First-principles data

Calculations on F<sub>2</sub>Lu<sub>3</sub>O<sub>3</sub>PZn (space group R-3m) with r²SCAN yield a density of 8.58 g/cm³, an energy above competing phases of 15 meV/atom and a cohesive energy of 6.10 eV/atom.
Calculations on LiN<sub>4</sub>PSiZn (space group I-4) with r²SCAN yield a density of 4.00 g/cm³, an energy above competing phases of 7 meV/atom and a cohesive energy of 4.75 eV/atom.
Calculations on the (001) surface of Y5Hf3N8 (space group P4/mmm) with r²SCAN yield a surface energy of 1.21 J/m².
Calculations on Na3TaS4 (space group P-421c) with r²SCAN yield a net moment of 0.00 μB per atom.
Calculations on La<sub>3</sub>N<sub>4</sub>Th (space group Pm-3m) with r²SCAN yield a density of 8.05 g/cm³, an energy above competing phases of 42 meV/atom, a cohesive energy of 6.20 eV/atom and a states at Fermi level of 0.19 per eV per atom.
With r2SCAN+U, we obtain for O<sub>6</sub>SbTiV (space group Pca2<sub>1</sub>) a density of 5.45 g/cm³ and an energy above competing phases of 30 meV/atom.
Calculations on an interstitial Ag atom in Cd<sub>9</sub>Se<sub>2</sub>Te<sub>7</sub> (space group F-43m) with r2SCAN+rVV10 yield a volume that one added Ag atom takes up of 23.2 Å³ and a change of the cell's net moment with one Ag atom added of 0.00 μB.
With the study of adsorption in HSE06+D4 (starting from r2SCAN's structures), we obtain for the (210) surface plane of BNi (space group Pnma) an adsorption energy of H by HSE06+D4 of -0.48 eV, an adsorption energy of CO by HSE06+D4 of -1.43 eV and an adsorption energy of H less that of CO by HSE06+D4 of 0.95 eV.
With r²SCAN, we obtain for SrLa8Zr7N16 (space group P1) a net moment of 0.00 μB per atom.
Calculations on SrCdZn3Se5 (space group P213) with r2SCAN+rVV10 yield a density of 5.31 g/cm³, an energy above competing phases of 83 meV/atom and a cohesive energy of 3.22 eV/atom.
With r²SCAN, we obtain for Ti2FeCo3GaGe (space group Cmme) an energy of formation of -0.44 eV per atom.
With r²SCAN, we obtain for Ni<sub>9</sub>Si<sub>16</sub> (space group Fm-3m) a volume of 12.7 Å³ per atom.